Sr6Mg23In(111) slab (Fm-3m) / DFT (r2SCAN) / surface energy per unit area: 0.67 J/m²
ordered Zr0.5Ti0.5O2(111) slab (Pc) / r2SCAN+rVV10 (remark: may be polar) / surface energy per unit area: 1.65 J/m²
Os5Al3(103) slab (P4/mmm) / DFT (r2SCAN) / surface energy per unit area: 2.33 J/m²
Cs3AlBi2 (P21/c), (001) surface / r2SCAN+rVV10 / surface energy per unit area: 0.21 J/m²
KCuO2(20-1) slab (C2/m) / r2SCAN+U / surface energy per unit area: 0.29 J/m²
ordered BaSn1.5Ge1.5(10-10) slab (P-6m2) / DFT (r2SCAN) / surface energy per unit area: 0.43 J/m²
SiBCP(01-12) slab (R3m) / r2SCAN+rVV10 (remark: may be polar) / surface energy per unit area: 2.42 J/m²
TaIrSi (F-43m), (110) surface / r2SCAN+rVV10 / surface energy per unit area: 3.05 J/m²
Pd3CuZn5(010) slab (C2/m) / DFT (r2SCAN) / surface energy per unit area: 1.41 J/m²
DyZrSb (I4/mmm), (001) surface / DFT (r2SCAN) / surface energy per unit area: 0.88 J/m²
NaLaFe6Pt2Sb24 (R-3), (10-11) surface, no spin / DFT (r2SCAN) / surface energy per unit area: 0.90 J/m²
(C2H6)(CH4)(HCl)2(PBrF2) (P1), (101) facet / r2SCAN+rVV10 (remark: perhaps lowered by a distortion) / surface energy per unit area: 0.09 J/m²
Hg7Ge5F18(10-10) slab (P321) / r2SCAN+D4 (remark: perhaps lowered by a distortion) / surface energy per unit area: 0.20 J/m²
SrPt2As2(105) slab (I4/mmm) / DFT (r2SCAN) (remark: perhaps lowered by a distortion) / surface energy per unit area: 0.44 J/m²
LaWN3 (R3c), (02-21) surface / DFT (r2SCAN) / surface energy per unit area: 1.46 J/m²
Tl3VSe4(021) slab (Pnma) / DFT (r2SCAN) / surface energy per unit area: 0.15 J/m²
TaMo3(103) slab (P4/mmm) / DFT (r2SCAN) / surface energy per unit area: 3.31 J/m²
Y3BiMgSe3(100) slab (Pm-3m) / DFT-PBEsol / surface energy per unit area: 0.38 J/m²
SbBr4(111) slab (Fd-3m) / r2SCAN+rVV10 / surface energy per unit area: 0.04 J/m²
LiGaAs4 (P41), (103) surface / DFT (r2SCAN) (remark: may be polar) / surface energy per unit area: 0.58 J/m²
Zr4Pd2N (Fd-3m), (311) surface / DFT (r2SCAN) / surface energy per unit area: 2.06 J/m²
LuHfHO3(11-20) slab (R3m) / DFT (r2SCAN) / surface energy per unit area: 1.34 J/m²
Hf5Si3B(11-22) slab (P6_3/mcm) / DFT-PBEsol / surface energy per unit area: 2.28 J/m²
KSbS2 (C2/c), (010) surface / r2SCAN+rVV10 / surface energy per unit area: 0.27 J/m²